laurite (RuS2) / r2SCAN / avg. Bader charge (Ru) 0.67 e / avg. Bader charge (S) -0.33 e
RhSe6Cl3 (R-3c) / r2SCAN+rVV10 / m*_DOS (electrons) 3.2 m_0 / effective conduction band density of states (300 K) 1.4e+20 cm^-3 / energy of the next conduction band above the lowest one 0.00 eV / hole effective mass mh* 1.7 m_0 / hole DOS effective mass 3.0 m_0 / NV (300 K) 1.3e+20 cm^-3
MnNbVSe4 (Cm) / r2SCAN / elastic constant C11 114 GPa / elastic constant C12 33.6 GPa / elastic constant C13 35.6 GPa / elastic constant C22 110 GPa / elastic constant C23 35.6 GPa / elastic constant C33 112 GPa
NbZr2Si2 (P4/mbm) / r2SCAN (remark: metallic, and in good metals electrons carry most of the heat) / electronic thermal conductivity LσT at 300 K (Wiedemann–Franz) 51 W m⁻¹ K⁻¹ / ratio of bulk modulus to shear modulus 1.43 / longitudinal sound velocity vL 7.03 km s⁻¹ / sound velocity vT (shear mode) 4.23 km s⁻¹ / Debye sound velocity vD 4.67 km s⁻¹ / characteristic Debye temperature Θ 533 K / κ_min 1.3 W m⁻¹ K⁻¹
GaAu6Cu2 (P42/mnm) / r2SCAN / interband ε2 at 0.5 eV 98 / interband ε2 at 0.75 eV 60 / interband ε2 at 1 eV 36 / interband ε2 at 1.25 eV 17 / interband ε2 at 1.5 eV 10 / interband ε2 at 2 eV 5.5
GaPt2Si (P21/m) / r2SCAN / elastic constant C44 84.3 GPa / elastic constant C55 102 GPa / elastic constant C66 83.4 GPa / elastic constant C15 10.7 GPa / elastic constant C25 6.9 GPa / elastic constant C35 -10.6 GPa
PuScSr2O6 (P21/c) / HSE06 / theoretical lowest direct bandgap 2.84 eV
GaY3S2 (Immm) / HSE06 / theoretical bandgap energy 0.00 eV
ZrLiCs2Br6 (R-3m) / r2SCAN+rVV10 / E_hull 22 meV atom⁻¹ / cohesive energy 3.64 eV/atom / calculated density 4.38 g/cm³
GaRbSi3O8 (P-1) / r2SCAN / E_hull 0.0 meV atom⁻¹ / cohesive energy 5.90 eV/atom / calculated density 3.19 g/cm³
NpY6O12 (R-3) / r2SCAN+U / abs(m_spin) on Np (SOC) 0.97 μ_B / net spin magnetisation including spin-orbit coupling 0.94 μB per formula unit
PtMo5Nb6 (Immm) / r2SCAN / Nb 4d contribution to N(EF) in states per eV per Nb atom 0.32 / Mo 4d contribution to N(EF) in states per eV per Mo atom 0.50 / Pt 5d contribution to N(EF) in states per eV per Pt atom 0.27
Zr2PuNa2Se6 (C2/m) / r2SCAN+rVV10 / total DOS at the Fermi energy calculated with SOC 0.37 per eV per atom
C17H17O5P (P21) / r2SCAN+rVV10 shifted to the HSE06 gap / direct absorption edge (α = 1 μm⁻¹) 2.88 eV / theoretical absorption edge offset above Eg 0.02 eV / direct absorption edge (α = 10 μm⁻¹) 3.29 eV / direct absorption coefficient at 589 nm 0.00 per μm / η_max of an ideal 0.5 μm thick solar cell (direct transitions only) 5.8 %
Al8Fe9Hf2 (R-3m) / r2SCAN / elastic constant C11 301 GPa / elastic constant C12 69.5 GPa / elastic constant C13 26.6 GPa / elastic constant C33 285 GPa / elastic constant C44 66.2 GPa / elastic constant C14 1.5 GPa
CrLi6H8 (Fm-3m) / r2SCAN / 400–700 nm absorption cross section per volume of a sphere in water in the small-particle limit 6.0 μm²/μm³ / 700–1350 nm absorption cross section per volume of a sphere in water in the small-particle limit 14 μm²/μm³